DFT results

crystal, space group, theory, remark, ΔE_mix vs. R3m Cs₃InF₄ and R3m K₃InF₄ [meV/atom]
Cs2KInF4, Cm, HSE, -, 21.20
CsK₂InF₄, No. 8, SCAN, doubtful: it includes the strain energy of another functional's geometry, 36.18